Calculated properties

With ωB97M-V//r²SCAN+rVV10, we obtain for the reaction O-H* + HfCp(NMe2)3 → O-Hf(C5H5)(NMe2)2* + HNMe2 (HfCp(NMe2)3 = (cyclopentadienyl)tris(dimethylamido)hafnium) at a full inhibitor layer of trimethoxy(phenyl)silane (bound by SiPh(OMe)3 + H* → SiC8H11O2* + CH4O; 2.5 per nm²) on amorphous HfO$_{2}$ surface with an OH density of 6.7 nm⁻² (1.19 nm² surface unit cell) (remark: not checked against measurements; a structure isn't fully relaxed; from a constrained structure, not a true saddle; one patch of a glass that a learned potential made) a ΔE$_{TS}$ (vs. separated reactants) of 4.81 eV, an activation barrier from the adsorbed state of 5.72 eV and a transition-state energy difference between the inhibited and uninhibited surfaces (inhibited − uninhibited, each at its best site) of 6.62 eV.
With RPBE//r²SCAN+rVV10, we obtain for bis(tert-butylimido)bis(dimethylamido)molybdenum adsorbed on TiN(111) + 1 ML O (next-layer N sites) + 1/3 ML H (on O) (1.62 nm² surface unit cell) (remark: not checked against measurements) an adsorption energy of the intact molecule, negative when bound of 0.62 eV.